DFT results

Q: What does RPBE on rescaled r2SCAN geometries give for a free-standing [111] nanowire (d = 1.24 nm) of cubic Nb in Im-3m (19 atoms per repeat, 300 K, current along the wire) (remark: not checked against measurements; functionals differ widely on its moments)?
A: The ballistic conductance is 14.1 G₀, the ballistic conductance per cross-sectional area is 0.894 ×10¹⁵ S/m², the ratio to the bulk's ballistic conductance per area is 0.487 and the ratio to the bulk's conductivity (at the same constant relaxation time) is 0.307.

Task: estimate the r2SCAN on rescaled PBEsol geometries result for a free-standing 0.87 nm diameter [2-1-10] nanowire of Co in P63/mmc (14 atoms per repeat, 300 K, current along the wire) (remark: not checked against measurements).
Answer: ballistic conductance (Fermi level shifted by -0.2 eV) 9.82 G₀, ballistic conductance (Fermi level shifted by -0.1 eV) 10.4 G₀, ballistic conductance (Fermi level shifted by +0.1 eV) 10.4 G₀ and ballistic conductance (Fermi level shifted by +0.2 eV) 10.4 G₀